Compound; Symmetry; Functional; Remark; Magnetic moment [μB per atom]
NaLiSiB3; P-3m1, trigonal; r2SCAN+rVV10; -; 0.0
CsTaW3Te2S6; P63/mmc, hexagonal; r2SCAN+rVV10; -; 0.0
CsIr2P2; I4/mmm; r2SCAN+rVV10; -; 0.0
Sr2GeO4; Fd-3m, cubic; r²SCAN; -; 0.0
Pb2Sb3O9Br; P-3; HSE06+D3; -; 0.0
Sc2Cd3Sn3; P63/mcm, hexagonal; r²SCAN; -; 0.0
HgBe3Te4; P-43m; r2SCANh; -; 0.0
Ti5N4; I4/m, tetragonal; GGA-PBEsol; -; 0.0
Cs2GeTe3; C2/m, monoclinic; r2SCAN+rVV10; -; 0.0
HfGeO4; C2, monoclinic; HSEsol; -; 0.0
Cs2RbCuWTeS4; P21/m, monoclinic; r2SCAN+rVV10; -; 0.0
Ni3GeSi5; P4/nmm; r²SCAN; -; 0.0
Ni(NO3)2; I41/a, tetragonal; r2SCAN+U+rVV10; -; 0.0
β-RbNdMo2O8; -; r2SCAN+rVV10; 4f moments left out; 0.0
ThHf2N4; Pnma; r2SCAN+rVV10; -; 0.0
BaAg2GeS4; Ama2, orthorhombic; r2SCAN+rVV10; -; 0.0